Calculated properties

compound & space group & functional & small-sphere absorption in water over the 400–700 nm range [μm²/μm³] & small-sphere absorption in water over the 700–1350 nm range [μm²/μm³] \\
\hline
Ti3ZnC & Cmcm, orthorhombic & r²SCAN & 16 & 5.7 \\
Ta4N5 & I4/m, tetragonal & r²SCAN & 27 & 2.1 \\
TiNbPd14 & P4/mmm, tetragonal & r²SCAN & 10 & 3.3 \\
Y6As3P2Te & C2/m & r²SCAN & 10 & 3.5 \\
BaMgIn2Ga & I-4m2, tetragonal & r²SCAN & 14 & 5.1 \\
BaYSn3 & Cmcm, orthorhombic & r²SCAN & 13 & 6.2 \\
Hf2AuSi2 & P4/mbm, tetragonal & r²SCAN & 11 & 4.5 \\
Y4AlSe3 & Pm-3m & r²SCAN & 26 & 9.9 \\